Task: estimate the DFT-r2SCAN result for Fe4TiW in #216.
Answer: intensity reflection coefficient at 450 nm 57 %, intensity reflection coefficient at 550 nm 61 %, intensity reflection coefficient at 633 nm 61 % and intensity reflection coefficient at 650 nm 60 %

Task: estimate the DFT-r2SCAN result for GeNi7Sb2 in #139.
Answer: plasma frequency ω_p 3.46 eV, √⟨v_F²⟩ 4.77 ×10⁵ m/s, ρ·λ 21.0 ×10⁻¹⁶ Ω m², ω_p,min 3.31 eV, Drude plasma energy (maximum over directions) 3.75 eV and best-axis ρλ 18.2 ×10⁻¹⁶ Ω m²

Task: estimate the r²SCAN+U result for F4O2PuTl2 in #12.
Answer: Pu-projected spin moment magnitude from a calculation with spin-orbit coupling 1.54 Bohr magnetons and total spin moment M_spin with spin–orbit coupling (SOC) 1.87 μB per formula unit

Q: What does r²SCAN+rVV10 give for LaAs in Pm-3m (remark: elastically unstable)?
A: The single-crystal elastic constant C11 is 143 GPa, the single-crystal elastic constant C12 is 40.2 GPa and the single-crystal elastic constant C44 is -13.7 GPa.